Crystal	Space group	Case	Theory	Relative coherence contribution to the lattice thermal conductivity at 300 K (BTE, HSE06, mass of one element modified) [%]	Four-phonon scattering fraction for heat-carrying phonons at 300 K (BTE, HSE06, one element's mass changed) [%]	Phonon mean free path at 50% cumulative lattice thermal conductivity at 300 K (BTE, HSE06, one element's mass changed) [nm]	κ_lat(300 K) along the a axis from the BTE with HSE06 force constants and mass substitution on one element [W/mK]	BTE-calculated LTC along the b axis at 300 K using the HSE06 hybrid functional with one element assigned a different mass [W/mK]	Lattice thermal conductivity along the c axis at 300 K (BTE, HSE06) with the atomic mass of one element altered [W/mK]
AgCd₂InS₄	Cm	temperature: 300, mass of: Cd, mass: 65.4	Boltzmann equation in the hybrid HSE06, with Cd's mass set to 65.4	4.67	29.3	35.1	1.86	2.57	1.94
TmCuO₂	R3̄m	temperature: 300, grain: 20, mass of: O, mass: 127.6	Boltzmann equation in the hybrid HSE06, with O's mass set to 127.6	1.00	9.0	59.4	11.97	11.97	15.68
SrNb₂O₆	Pbcn	temperature: 300, mass of: Sr, mass: 40.1	Boltzmann equation in the hybrid HSE06, with Sr's mass set to 40.1	17.21	6.6	17.0	2.64	2.13	4.70
GaAlTe₃	Cc	temperature: 300, mass of: Al, mass: 69.7	Boltzmann equation in the hybrid HSE06, with Al's mass set to 69.7	1.54	12.0	91.4	3.79	2.99	4.51
karrooite (MgTi2O5)	Cmcm	temperature: 300, mass of: Ti, mass: 178.5	Boltzmann equation in the hybrid HSE06, with Ti's mass set to 178.5	5.40	7.5	101.1	10.21	6.74	8.39
Zn₄Se₃S	P4̄3m	temperature: 300, grain: 20, mass of: S, mass: 16.0	Boltzmann equation in the hybrid HSE06, with S's mass set to 16	1.75	14.7	171.0	16.32	16.32	16.32
NaCu₃O₂	Ibam	temperature: 300, mass of: Na, mass: 133.0	Boltzmann equation in the hybrid HSE06, with Na's mass set to 133	5.13	11.3	20.2	3.15	4.96	4.69
Mg₃HgTe₄	P4̄3m	temperature: 300, mass of: Hg, mass: 24.3	Boltzmann equation in the hybrid HSE06, with Hg's mass set to 24.3	1.58	19.4	193.7	8.66	8.66	8.66